First-principles data

| crystal | space group | system | functional | remark | result |
|---|---|---|---|---|---|
| N(CH3)2-precovered Mo(110) (4.5 N(CH3)2 per nm²) with adsorbed CH2CH2OH | - | 1.12 nm² of surface per periodic cell | rev-vdW-DF2 | the layer rearranges into a higher form than its reference, and a lower one may exist | shortest interfacial C–Mo bond, adsorbate C to surface Mo 2.23 Å; shortest interfacial H–Mo bond, adsorbate H to surface Mo 2.08 Å; maximum C-H bond length within the adsorbate 1.15 Å; C-C bond length of the adsorbed species 1.53 Å; internal C-O bond length of the adsorbate 1.45 Å; internal O-H bond length of the adsorbate 0.97 Å |
| cubic Pt (platinum) | Fm-3m | free-standing 1.13 nm thick (111) film, thickness: 5 atomic layers, top-side adsorbate: ordered O at 7.5 atoms/nm², temperature: 300 K, transport direction: [10-1] | PBEsol | not checked against measurements | width-normalized ballistic conductance at ΔEF = -0.2 eV 19.8 G₀/nm; width-normalized ballistic conductance at ΔEF = -0.1 eV 19.0 G₀/nm; width-normalized ballistic conductance at ΔEF = +0.1 eV 15.5 G₀/nm; width-normalized ballistic conductance at ΔEF = +0.2 eV 14.1 G₀/nm |
| cubic Si (silicon) | Fd-3m | Pd on Si's site at the 90° Shockley partial, Burgers vector 1/6⟨112⟩, line along ⟨110⟩, glide plane (111), core structure: glide set, with the double-period reconstruction, one defect per 15.4 Å of line | r2SCAN | not checked against measurements | ε(+1/0) − E_VBM in the bulk 0.24 eV; ε(0/-1) − E_VBM in the bulk 0.66 eV |
| reaction Ni(CH2CHCH2)(Cp)* → Ni(Cp)* + CH2CHCH2* on Si-terminated NiSi2(111) precovered with 5.2 CH2CHCH2 per nm² | - | 1.15 nm² of surface per periodic cell | harmonic transition-state theory on rev-vdW-DF2 | this method missed its lab check on clean surfaces' barriers; the surface itself rearranges; the layer rearranges into a lower form than its reference; the barrier may be too high, as the path starts above the reactants' lowest state; counts from the reactant's rearranged layer; the top may be too high, as its layer is in a higher form than the reactant's; the search may have missed a lower arrangement of the layer; the path may rise further; a lower path may have been missed; only an estimate, as no saddle converged; may be too fast, as any rise to the separated fragments isn't counted | decadic logarithm of the forward rate coefficient in s⁻¹ at 200 °C -28.5; decadic logarithm of the forward rate coefficient in s⁻¹ at 300 °C -21.5; decadic logarithm of the forward rate coefficient in s⁻¹ at 400 °C -16.7 |
| SiH(OH)2-SiH3 + OH⁻ + N(CH3)4⁺ (aqueous Si–Si cleavage, Si cluster model) | - | extra explicit H2O: 3, etchant: 1 mol/L, preassociated, mechanism: associative | r2SCAN-D4/SMD//B3LYP-D4 | this method missed its lab check; the change with temperature is unreliable; rough, as its top isn't a saddle | log10(k_Eyring/s⁻¹) per bond at 80 °C with 1 mol/L pre-associated etchant 5.3 |
| zinc-blende ZnS | F-43m | Mo interstitial (Mo_i) | HSE06 | - | nearest-neighbour Mo–S distance, charge state +3 2.58 Å; nearest-neighbour Mo–Zn distance, charge state +2 2.56 Å; nearest-neighbour Mo–Zn distance, charge state +1 2.53 Å; nearest-neighbour Mo–Zn distance, charge state 0 2.52 Å |
| hexagonal germanium dioxide | - | complex of F on the O site and F on the O site (F_O–F_O), charge 0, atom: F with 1 Ge at 1.78 Å, part of the defect | r2SCAN ΔSCF | such values missed their lab check, which had only other elements | F 1s core-level binding energy shift relative to substitutional F on the O site in charge state +1 -3.28 eV; F 1s initial-state CLS vs. F_O (q = +1) -3.26 eV; final-state screening term in ΔEB(F 1s) relative to F_O(q = +1) -0.02 eV |
| bare a-HfO2 | - | C atom (in C2H5S; bonded to 3 H and C) of reacted EtSH (split into C2H5S (on Hf) and H (on O)), at a coverage of 0.84/nm² | r2SCAN+rVV10 | one small patch, and a learned potential made the glass; other products may be lower | d(C–H) 1.09 Å; bond distance R(C–C) 1.52 Å; vertical distance above the highest heavy atom of the adsorbate-free surface 2.9 Å |
| Pd adatom on a freestanding 1T-phase PtS2 monolayer | - | - | HSE06 | such sites, shapes and spins missed their lab check | M_tot (spin only, q = +1) 1 μB; nearest-neighbour Pd–S distance in charge state +1 2.38 Å; Pd atom height h relative to the outer atomic plane of the sheet at charge +1 1.70 Å; Bader charge of Pd for the defect in charge state +1 0.45 e; M_tot (spin only, q = 0) 0.0 μB; nearest-neighbour Pd–S distance in charge state 0 2.32 Å |
| solid W(C5H4tBu)2Cl2 | - | molecular crystal, space group P21, hypothetical packing copied from the Mo analogue | r2SCAN+rVV10//rev-vdW-DF2 | the same calculation in rev-vdW-DF2 missed its lab check on differences between like compounds; melting and decomposition are ignored | log10 of the 25 °C saturation vapor pressure in Pa -9.1; log10 of the 200 °C saturation vapor pressure in Pa 0.3; log10 of the 250 °C saturation vapor pressure in Pa 1.8; log10 of the 300 °C saturation vapor pressure in Pa 3.0; temperature giving 1 Torr saturation vapor pressure over the solid 535 K |
| SiH2Cl adsorbed on Si-terminated Mo3Si(110) precovered with 8.9 Cl per nm² | - | 1.35 nm² of surface per periodic cell | rev-vdW-DF2 | - | shortest Si(adsorbate)–Si(surface) bond length 2.42 Å; maximum Si-H bond length within the adsorbate 1.49 Å; internal Si-Cl bond length of the adsorbate 2.10 Å |
| MgO | Fm-3m | Al on Mg's site next to a vacancy of Mg, charge +1, spin 1, about C2v symmetry, nucleus: O with 5 Mg at 2.14 to 2.23 Å, with the most spin, mean of 2 alike | PBEsol on HSE06 geometries | - | isotropic ¹⁷O HFCC -11.3 MHz; anisotropic ¹⁷O hyperfine coupling constant b (A∥ = a + 2b) -35.4 MHz; ¹⁷O quadrupole coupling constant -8.25 MHz; atomic spin population (Voronoi partitioning) 0.485 electrons |
| near-interfacial N_i defect in a SiO2/Si3N4 stack | - | d = 1.2 Å from interface 1 into a-SiO2, bonding: 1 N (q = +3), 3 Si (q = -3) | HSE06 | one site in one model; a metastable level; includes a wider rearrangement of the stack; the defect moves or rebonds away from this site; its depth differs with its charge; this method missed its lab check; includes rebonding | vertical defect level above the valence band edge of amorphous Si3N4, charge state -2 to -1 -0.06 eV; ionic relaxation energy in charge state -1 after a vertical transition from charge state -2 3.75 eV; ΔQ between the relaxed geometries of charge states -1 and -2 29.5 amu^½ Å |
| corundum (alumina) | - | complex of Zr on the Al site and Hf on the Al site (Zr_Al–Hf_Al), charge +1, spin 1/2, about C3 symmetry, nucleus: Zr with 6 O at 2.02 to 2.18 Å, part of the defect and with the most spin | HSE06 | hardly checked against measurements for such a metal; much of the isotropic part may be the PAW potential's error; the isotropic part is numerically unsure by about 3 MHz; the orbital term is left out, and may be large; the isotropic part lacks core polarization | zirconium-91 principal hyperfine coupling (smallest in magnitude) 5.49 MHz; A(⁹¹Zr) principal value (middle in magnitude) 38.8 MHz; largest-magnitude principal value of the ⁹¹Zr hyperfine tensor 38.8 MHz |
| gas-phase formation of RhCl(CO)2 and Si(CH2CHCH2)(CH3)3 from Rh(CH2CHCH2)(CO)2 and SiCl(CH3)3 via ligand exchange | - | - | ωB97X-D3(BJ) | - | R_Rh–C (reacting bond in reactant 1) 2.17 Å; Mayer bond order in reactant 1 of the Rh–C bond involved in the reaction 1.51; first reactant's Hirshfeld charge on rhodium 0.16 e; Si–Cl interatomic distance for the bond undergoing reaction in the second reactant 2.08 Å; second-reactant Mayer bond order for the Si–Cl bond that undergoes reaction 1.09; q(Si) (Hirshfeld, second reactant) 0.39 e |
| ZnO (zinc oxide) | - | complex of S on the O site and Li on the Zn site (S_O–Li_Zn), minimum-energy configuration at every charge state | HSE06 | not checked against measurements | change in charged-state formation energy at EF = VBM, q = +1, hydrostatic ΔV/V = -1.5% 151 meV; change in charged-state formation energy at EF = VBM, q = +1, hydrostatic ΔV/V = +1.5% -159 meV; formation energy at -2% (001) biaxial strain relative to the unstrained crystal, charge state +1, Fermi level at the valence band maximum 264 meV; formation energy at +2% (001) biaxial strain relative to the unstrained crystal, charge state +1, Fermi level at the valence band maximum -313 meV; ΔE_form (-1% strain, uniaxial stress ∥ [100], q = +1, EF at VBM, most stable orientation) 52 meV; ΔE_form (+1% strain, uniaxial stress ∥ [100], q = +1, EF at VBM, most stable orientation) -35 meV |
| Si2Cl6 adsorbed on bare θ-TaN(0001), ending in Ta | - | coverage 1.12 per nm², intact | vdW-DF2 | the same calculation in r2SCAN+rVV10 missed its lab check; the surface is metastable, as it has a lower form; at best metastable, as a reacted form is lower in r2SCAN+rVV10 | binding energy to the surface (negative if bound) -0.37 eV |
| the reaction CH2CHCH2* → CH2CHCH* + H* on Si-terminated MnP-type RhSi(011) (axes b < a < c) precovered with 10.1 Si per nm² | - | 1.58 nm² cell | harmonic transition-state theory on r2SCAN+rVV10//rev-vdW-DF2 | the same calculation in rev-vdW-DF2 missed its lab check on clean surfaces' barriers; the surface itself rearranges; the search may have missed a lower arrangement of the layer | log10 of the reverse rate coefficient in s⁻¹ per surface site at 300 °C, for unit coverages of the reacting species -4.8 |
| α-cristobalite SiO2(101) surface with 4.9 Cl atoms per nm² | - | recoil ejection of SiCl from the surface, outward momentum normal to the surface imparted to the entire SiCl moiety, attached via 3 Si–O bonds with its Si lying 1.88 Å beneath the topmost atom, 1.63 nm² simulation cell, 0 K | r2SCAN | not checked against measurements | neutral SiCl removal energy at frozen geometry 15.79 eV |
| amorphous In-Ga-Zn-O (In:Ga:Zn = 10:1:1) | - | In atom (bonded to 5 O at 2.11 to 2.21 Å), defect-free, melt-quenched sample 7 | LAK on r2SCAN geometries | such values missed their lab check, which had only other elements; a learned potential made the glass | quadrupole coupling constant C_Q of ¹¹⁵In 187 MHz |
| orthorhombic MoN (molybdenum mononitride) | Pnma | P interstitial (P_i), most stable configuration, P on the site of a displaced N atom, 6 Mo and 7 N neighboring P, host N left off lattice positions, relative to P2 gas | r2SCAN | not checked against measurements; the defect's cell may have distorted, which slightly raises its energy; the small cell strains the interstitial, raising its energy | solution energy without ZPE correction 3.60 eV; zero-point-corrected energy of solution ΔE_sol 3.66 eV |
| In-Zn-O in the amorphous phase (In:Zn at. ratio 5:1) | - | In atom (neighbours O at 2.00, 2.05, 2.09 and 2.13 Å; nearest metal Zn at 3.16 Å; 3.96 Å from the defect) at interstitial H (charge +1; as a hydroxyl; nearest metals In at 2.6 Å, In at 2.7 Å, In at 2.8 Å, In at 2.9 Å and In at 3.1 Å) | LAK on r2SCAN geometries | such values missed their lab check, which had only other elements; a learned potential made the glass | quadrupole coupling constant C_Q of ¹¹⁵In -257 MHz; electric field gradient asymmetry parameter 0.39 |
| ZrSiO4 | I41/amd | interstitial N | DD-RSH-CAM | the guest may have taken a host atom's site; this charge state isn't settled | nearest-neighbour N–Si distance, charge state -3 1.65 Å |
| beta-silicon nitride | - | complex of a Si-on-N antisite defect and Al on the Si site (Si_N–Al_Si), 3-fold Si-coordinated N site, mean distance 1.73 Å, total magnetic moment 1 μB for q = +3 and 0 μB for q = +2, metastable configuration for q = +3 | r2SCAN | it has rearranged away from the named sites; one charge is never the lowest (negative U); one charge would lose its carrier to a band; from an extrapolated curve; such values missed their lab check | lattice relaxation energy in charge state +3, starting from the relaxed structure of charge state +2 0.72 eV; Huang–Rhys S of the final charge state +3 after a vertical transition at the geometry of charge state +2 12 |